Calculated properties

Formula, System, Method, Remark, Result
8-formula-unit BaTiO3 perovskite supercell with 1 Ga substituted for Ti and 1 F for O, "lowest arrangement found, stress-free, space group Cm, pseudocubic axes a ≤ b ≤ c", DFT-PBEsol, not checked against measurements; includes local shifts around the defects, mean polar displacement of Ti along a 0.047 Å; mean polar displacement of Ti along b 0.047 Å; mean polar displacement of Ti along c 0.154 Å
perovskite BaTiO3 with 1 Ti replaced by Hf in a supercell of 8 formula units, "stress-free, space group R3m, pseudocubic axes a ≤ b ≤ c", r2SCAN+rVV10, not checked against measurements; includes local shifts around the defects, mean polar displacement of Ti along a 0.105 Å; mean polar displacement of Ti along b 0.105 Å; mean polar displacement of Ti along c 0.105 Å
perovskite BaTiO3 with 1 Ba replaced by Ca in a supercell of 8 formula units, "stress-free, space group Cm, pseudocubic axes a ≤ b ≤ c", DFT (LDA), not checked against measurements; functionals give different space groups; includes local shifts around the defects, mean polar displacement of Ti along a 0.039 Å; mean polar displacement of Ti along b 0.039 Å; mean polar displacement of Ti along c 0.125 Å
perovskite-phase SrTiO3 with 1 magnesium substituted for titanium and 1 oxygen vacancy for every 8 formula units, "lowest arrangement found, stress-free, space group Pm, pseudocubic axes a ≤ b ≤ c", DFT (LDA), not checked against measurements; omits the quantum motion that keeps real SrTiO3 non-polar; includes local shifts around the defects, mean polar displacement of Ti along a 0.021 Å; mean polar displacement of Ti along b 0.019 Å; mean polar displacement of Ti along c 0.000 Å
anatase TiO2 with 2 Sc for Ti and 1 O vacancy in 16 formula units, "lowest arrangement found, stress-free, space group Pm, the ideal anatase cell's axes a ≤ b", DFT-PBEsol, not checked against measurements; includes local shifts around the defects, mean polar displacement of Ti along a 0.000 Å; mean polar displacement of Ti along b 0.004 Å; mean polar displacement of Ti along c 0.002 Å; ionic polarization from formal charges 0.6 μC/cm²
Ruddlesden-Popper Ca3Ti2O7, "(001) film at 0% biaxial strain, space group Cmc21, the ideal Ruddlesden-Popper cell's axes a ≤ b", DFT (LDA), not checked against measurements, mean polar displacement of Ti along a 0.038 Å; mean polar displacement of Ti along b 0.038 Å; mean polar displacement of Ti along c 0.000 Å
rutile TiO2 with 2 Al for Ti and 1 O vacancy in 8 formula units, "lowest arrangement found, (110) film at 0% biaxial strain, space group Cm, the ideal rutile cell's axes a ≤ b", DFT-PBEsol, not checked against measurements; undoped rutile TiO2 comes out much too soft; includes local shifts around the defects, mean polar displacement of Ti along a 0.043 Å; mean polar displacement of Ti along b 0.043 Å; mean polar displacement of Ti along c 0.045 Å; ionic polarization from formal charges 13.7 μC/cm²
perovskite SrTiO3 with 4 Sr replaced by Ca in a supercell of 8 formula units, "one quasi-random cell, (110) film at 0% biaxial strain, space group Pm, pseudocubic axes a ≤ b", r2SCAN+rVV10, not checked against measurements; the perovskite cell's tilts and polarity may come from its cation order; for one orientation of the dopants; omits the quantum motion that keeps real SrTiO3 non-polar; includes local shifts around the defects, mean polar displacement of Ti along a 0.002 Å; mean polar displacement of Ti along b 0.147 Å; mean polar displacement of Ti along c 0.000 Å
oxygen-deficient Al-doped rutile TiO2 (2 Ti-site Al and 1 O vacancy in 12 f.u.), "one quasi-random cell, stress-free, space group P1, the ideal rutile cell's axes a ≤ b", DFT-PBEsol, not checked against measurements; undoped rutile TiO2 comes out much too soft; includes local shifts around the defects, mean polar displacement of Ti along a 0.010 Å; mean polar displacement of Ti along b 0.011 Å; mean polar displacement of Ti along c 0.031 Å
perovskite CaTiO3 with 2 Y for Ca and 1 Ca vacancy in 8 formula units, "lowest arrangement found, stress-free, space group Pm, pseudocubic axes a ≤ b ≤ c", r2SCAN+rVV10, not checked against measurements; the perovskite cell's tilts and polarity may come from its cation order; includes local shifts around the defects, mean polar displacement of Ti along a 0.042 Å; mean polar displacement of Ti along b 0.000 Å; mean polar displacement of Ti along c 0.087 Å
"TiO2:Ga,Ta (rutile, 3 Ga_Ti + 3 Ta_Ti in 8 f.u.)", "one quasi-random cell, stress-free, space group Imm2, the ideal rutile cell's axes a ≤ b", DFT-PBEsol, not checked against measurements; its symmetry isn't settled; undoped rutile TiO2 comes out much too soft; includes local shifts around the defects, mean polar displacement of Ti along a 0.000 Å; mean polar displacement of Ti along b 0.000 Å; mean polar displacement of Ti along c 0.118 Å
anatase cell of 16 TiO2 units with strontium replacing 1 of the titanium atoms and 2 H in the interstices, "lowest arrangement found, stress-free, space group C2, the ideal anatase cell's axes a ≤ b", DFT (LDA), not checked against measurements; includes local shifts around the defects, mean polar displacement of Ti along a 0.018 Å; mean polar displacement of Ti along b 0.018 Å; mean polar displacement of Ti along c 0.000 Å; ionic polarization from formal charges 2.1 μC/cm²
perovskite-type CaTiO3, "(001) film clamped to the lattice of SrRuO3, space group Pmn21, pseudocubic axes a ≤ b", DFT (LDA), not checked against measurements, mean polar displacement of Ti along a 0.095 Å; mean polar displacement of Ti along b 0.095 Å; mean polar displacement of Ti along c 0.000 Å
perovskite SrTiO3 with 4 Sr replaced by Ba in a supercell of 8 formula units, "one quasi-random cell, (001) film clamped to the lattice of LaNiO3, space group P42mc, pseudocubic axes a ≤ b", DFT-PBEsol, not checked against measurements; functionals give different forms of the perovskite cell; for one orientation of the dopants; omits the quantum motion that keeps real SrTiO3 non-polar; includes local shifts around the defects, mean polar displacement of Ti along a 0.000 Å; mean polar displacement of Ti along b 0.000 Å; mean polar displacement of Ti along c 0.308 Å
rutile TiO2 with 2 In for Ti and 2 interstitial H in 8 formula units, "lowest arrangement found, stress-free, space group Ima2, the ideal rutile cell's axes a ≤ b", DFT (LDA), not checked against measurements; undoped rutile TiO2 comes out much too soft; includes local shifts around the defects, mean polar displacement of Ti along a 0.046 Å; mean polar displacement of Ti along b 0.046 Å; mean polar displacement of Ti along c 0.000 Å; ionic polarization from formal charges 8.7 μC/cm²
rutile-phase TiO2 containing 4 Sc in place of Ti and 2 vacant O sites per 8 formula units, "lowest arrangement found, stress-free, space group P1, the ideal rutile cell's axes a ≤ b", DFT-PBEsol, not checked against measurements; the rutile cell is probably only metastable; undoped rutile TiO2 comes out much too soft; includes local shifts around the defects, mean polar displacement of Ti along a 0.259 Å; mean polar displacement of Ti along b 0.061 Å; mean polar displacement of Ti along c 0.067 Å; ionic polarization from formal charges 17.2 μC/cm²
perovskite-type SrTiO3, "(001) film at -3% biaxial strain, space group I4cm, pseudocubic axes a ≤ b", DFT-PBEsol, not checked against measurements; omits the quantum motion that keeps real SrTiO3 non-polar, mean polar displacement of Ti along a 0.000 Å; mean polar displacement of Ti along b 0.000 Å; mean polar displacement of Ti along c 0.146 Å
perovskite-phase BaTiO3 with 1 calcium substituted for titanium and 1 oxygen vacancy for every 8 formula units, "lowest arrangement found, stress-free, space group P1, pseudocubic axes a ≤ b ≤ c", r2SCAN+rVV10, not checked against measurements; a lower form of the perovskite cell exists; functionals give different space groups; includes local shifts around the defects, mean polar displacement of Ti along a 0.009 Å; mean polar displacement of Ti along b 0.067 Å; mean polar displacement of Ti along c 0.061 Å
rutile TiO2 with 2 Y for Ti and 1 O vacancy in 8 formula units, "lowest arrangement found, (101) film clamped to the lattice of MoO2, space group P1, the ideal rutile cell's axes", DFT-PBEsol, not checked against measurements; undoped rutile TiO2 comes out much too soft; includes local shifts around the defects, mean polar displacement of Ti along a 0.081 Å; mean polar displacement of Ti along b 0.087 Å; mean polar displacement of Ti along c 0.001 Å; ionic polarization from formal charges 10.1 μC/cm²
rutile TiO2 with 1 Ti replaced by Hf in a supercell of 8 formula units, "(110) film clamped to the lattice of IrO2, space group Imm2, the ideal rutile cell's axes a ≤ b", r2SCAN+rVV10, not checked against measurements; functionals give different space groups; for one orientation of the dopants; undoped rutile TiO2 comes out much too soft; includes local shifts around the defects, mean polar displacement of Ti along a 0.000 Å; mean polar displacement of Ti along b 0.000 Å; mean polar displacement of Ti along c 0.136 Å
perovskite BaTiO3 with 6 Ti replaced by Hf in a supercell of 8 formula units, "one quasi-random cell, stress-free, space group P4mm, pseudocubic axes a ≤ b ≤ c", DFT-PBEsol, not checked against measurements; its symmetry isn't settled; includes local shifts around the defects, mean polar displacement of Ti along a 0.000 Å; mean polar displacement of Ti along b 0.000 Å; mean polar displacement of Ti along c 0.166 Å
vacancy-containing SrTiO3 perovskite (1 Sr-site and 1 O-site vacancy in 8 formula units), "lowest arrangement found, stress-free, space group Cm, pseudocubic axes a ≤ b ≤ c", DFT-PBEsol, not checked against measurements; functionals disagree on whether it's polar; omits the quantum motion that keeps real SrTiO3 non-polar; includes local shifts around the defects, mean polar displacement of Ti along a 0.071 Å; mean polar displacement of Ti along b 0.071 Å; mean polar displacement of Ti along c 0.025 Å
"(Al, F) co-doped rutile TiO2 with 1 Al replacing Ti and 1 F replacing O in 8 formula units", "lowest arrangement found, (001) film at -2% biaxial strain, space group Cm, the ideal rutile cell's axes a ≤ b", DFT (LDA), not checked against measurements; undoped rutile TiO2 comes out much too soft; includes local shifts around the defects, mean polar displacement of Ti along a 0.005 Å; mean polar displacement of Ti along b 0.005 Å; mean polar displacement of Ti along c 0.047 Å; ionic polarization from formal charges 8.1 μC/cm²
coherent rutile TiO2/HfO2 multilayer with periodic (100) stacking, "1 and 1 cation planes in turn, stress-free, space group Cmm2, the ideal rutile cell's axes", DFT (LDA), not checked against measurements; undoped rutile TiO2 comes out much too soft, mean polar displacement of Ti along a 0.000 Å; mean polar displacement of Ti along b 0.000 Å; mean polar displacement of Ti along c 0.195 Å